DFT results

Compound	System	Theory	Remark	Arrhenius activation energy of the reaction from the adsorbed state (400 °C) [eV]	Log10 of the prefactor of the reaction from the adsorbed state in s⁻¹ (400 °C)	Log10 of the rate constant of the reaction from the adsorbed state in s⁻¹ (400 °C)	Log10 of the reverse rate constant in s⁻¹ (400 °C)	Log10 of the forward rate per site in s⁻¹, ignoring the reverse reaction (400 °C)
dried amorphous SiO<sub>2</sub> surface exposing strained Si sites (free OH density 1.4 nm⁻²)	reaction MoO2Cl2 → MoO2Cl2* (in which the surface's O-Si bond parts) at a full inhibitor layer of aniline (bound by aniline → C6H6N* + H*; 1.4 per nm²), supercell area 1.45 nm², p<sub>gas</sub> = 10 Pa	transition-state theory on r2SCAN+rVV10	not checked against measurements; one patch of a glass that a learned potential made; the slab has a lower form; with estimated vibrations	0.81	13.2	7.1	4.1	-1.7